Simulation summary

a Si dangling bond (backed by three C) with P in place of the Si near the interface of Al2O3 on 4H-SiC(0001), 0.9 Å into the 4H-SiC from interface 1, the Si face, (0001), of 4H-SiC against Al2O3 | r2SCAN (remark: one site in one model; not checked against measurements) | passivation reaction energy (negative if exothermic) exchanging atoms with black P and Si (Fermi level at mid-gap of 4H-SiC) -0.28 eV